crystal; space group; method; result
BaLa2F8; P4/mmm; r2SCAN shifted to the HSE06 gap; "long-wavelength refractive index 1.48; electronic dielectric constant 2.19; real part of the complex refractive index at 589 nm 1.49; birefringence Δn at long wavelengths 0.003; optical birefringence at 589 nm 0.003; reciprocal dispersive power 89"
NaCdAlCl₆; #149; r2SCAN+rVV10 shifted to the HSE06 gap; "direct absorption onset at α = 1 μm⁻¹ 5.81 eV; computed excess of the optical onset over the energy gap 0.16 eV; direct absorption onset at α = 10 μm⁻¹ 6.39 eV; α_dir(589 nm) 0.00 per μm; ideal PCE at 0.5 μm absorber thickness (direct transitions only) 0.0 %"
CaRuIrB₂; #119; r2SCAN meta-GGA; "shear modulus 60.4 GPa; modulus of elasticity 152 GPa; Poisson coefficient 0.26; mass density 7.65 g/cm^3; bulk modulus 94.2 GPa; universal elastic anisotropy index 4.3"
LaYGe; #139; r2SCAN meta-GGA; "volume-normalized absorption cross section of a small nanosphere in water (400–700 nm) 17 μm²/μm³; volume-normalized absorption cross section of a small nanosphere in water (700–1350 nm) 5.0 μm²/μm³"